Computed values

1. kotulskite (PdTe) (P63/mmc): RPA@r²SCAN formation energy per atom -0.34 eV/atom; vs measured: formation enthalpy -39 kJ/mol (298 K)
2. RuCaBa2S6 (No. 87): MACE-MPA-0 (machine-learned potential) formation energy per atom -1.19 eV/atom
3. HfNb2Si2C5 (R3m): DFT-HSE06 (remark: doubtful: it includes the strain energy of another functional's geometry) formation energy per atom 0.02 eV/atom
4. Pd8Fe3 (No. 12): DFT-r2SCAN formation energy per atom -0.16 eV/atom
5. CoRuVSi3 (No. 25): MACE-MPA-0 (machine-learned potential) formation energy per atom -0.34 eV/atom
6. BiNa2RbCs3As (No. 156): MACE-MPA-0 (machine-learned potential) formation energy per atom -0.34 eV/atom
7. Bi2CuAgO2S2 (No. 115): r²SCAN+D3(BJ) formation energy per atom -0.77 eV/atom
8. CuNi (No. 5): WC formation energy per atom 0.04 eV/atom
9. Sn2PdIr2MnTi2 (No. 115): DFT-PBEsol formation energy per atom -0.52 eV/atom
10. ScPb2O3F (No. 129): WC formation energy per atom -2.32 eV/atom
11. RbPaF6 (Cmme): r²SCAN+D3(BJ) formation energy per atom -3.78 eV/atom
12. HfMo2N2 (Immm): DFT (LDA) (remark: doubtful: it includes the strain energy of another functional's geometry) formation energy per atom -0.98 eV/atom
13. Al2Sr4C (No. 141): MS-PBEl (remark: doubtful: it includes the strain energy of another functional's geometry) formation energy per atom 0.20 eV/atom
14. Pd3EuB (No. 221): DFT-HSE06 formation energy per atom -0.58 eV/atom
15. RhLiCs2F6 (No. 225): DFT-PBEsol formation energy per atom -2.39 eV/atom
16. SnGa4Sb2Te (No. 42): MACE-MPA-0 (machine-learned potential) formation energy per atom -0.15 eV/atom